DFT results

r2SCAN gives Na2BiF6 in P42/mnm a mass per unit volume of 4.40 g/cm^3 and a cohesive energy Ec of 3.66 eV/atom.
r2SCAN predicts that V3O5(OH) in Cm has a mass per unit volume of 4.32 g/cm^3, a decomposition energy (negative if stable) of -7 meV per atom and a cohesive energy Ec of 5.77 eV/atom.
r²SCAN+rVV10 predicts that GdOCl in P4/nmm has a maximum atomic magnetic moment μ_max of 6.85 Bohr magnetons, a saturation magnetization of 0.00 T and an energy of the lowest non-ferromagnetic order relative to the ferromagnetic state of -4 meV per magnetic atom.
r2SCAN gives K2Fe(CN)4 in P4/m a mass per unit volume of 1.06 g/cm^3 and a cohesive energy Ec of 5.13 eV/atom.
r²SCAN+rVV10 predicts that AuInS2 in R-3m has a mass per unit volume of 6.67 g/cm^3, a decomposition energy (negative if stable) of -5 meV per atom and a cohesive energy Ec of 3.66 eV/atom.
PBE gives ZrVW in Cmcm a net magnetization of 0.00 μB/atom.
r2SCAN gives Eu2GeO4 in P21 a formation energy from the elements of -2.61 eV/atom.
r²SCAN+rVV10 predicts that TlAgSe in P63/mmc has a net magnetization of 0.00 μB/atom.
PBEsol against the same mixture predicts that CoTiO2(OH)3 in P1 (compare: mixture) has a PBEsol energy relative to the mixture of competing phases of 58 meV per atom.
r²SCAN+U predicts that MgNiGe2O6 in C2/c has a cell volume per atom of 10.8 Å3/atom.
r²SCAN+rVV10 gives K4WO4Te in Cm a formation energy from the elements of -1.98 eV/atom.
PBE predicts that LiBa2Si3 in Fmmm has a cell volume per atom of 27.0 Å3/atom.